A Ga atom (bonded to 4 O; 3.75 Å from the defect) at interstitial H (charge -1; as H on metal; nearest metals In at 1.9 Å, In at 2.1 Å, Ga at 3.1 Å, Ga at 3.1 Å and Zn at 3.4 Å) in low-density amorphous InGaZnO4 (5.24 g/cm³) was studied in DFT (r2SCAN) (remark: such values missed their lab check; a learned potential made the glass; usually not the lowest form at this charge), where its quadrupole coupling C_Q of ⁷¹Ga equals -8.9 MHz and its field-gradient asymmetry η equals 0.53.